r2SCAN on r2SCAN+rVV10 geometries gives a surface Cu atom (bonded to 7 Cu, and to C of the adsorbate; 0.1 Å above the adsorbate-free surface's top heavy atom) beside the adsorbed product of the step AlMe3 → AlMe2* + Me* on bare Cu(110) (coverage 0.93 per nm²) (remark: the product may have lower forms) a Bader effective charge of copper in the ground state of 0.17 e and a final-state Bader charge of Cu, including the core-hole charge of 0.65 e.

r2SCAN meta-GGA predicts that Cu diffusing by the vacancy mechanism in Ag in Fm-3m (Ag-site substitutional–vacancy pair, vacancy also on the Ag site) has a Bader charge on Cu at the saddle point of 0.13 e, a Cu magnetic moment at the saddle point of 0 μB, a relaxation volume ΔV_rel at the transition state of -7.5 Å^3 and a nearest copper-silver distance at the transition state of 2.56 Å.

r2SCAN meta-GGA gives cleavage through a sheet of interstitial Cu in the (10-10) plane of GaN in P63mc (wurtzite structure, 1.51 Cu per nm² or 1 per 4 primitive cells of the plane, neutral cell, cut between atomic planes 1.84 Å apart, with Ga and N outermost on both sides, with Cu in the crystal before cleaving) a QTAIM atomic charge q(Cu) of 0.41 e, a shortest Cu-N interatomic distance of 2.004 Å and an elongation along the sheet normal of 0.13 Å.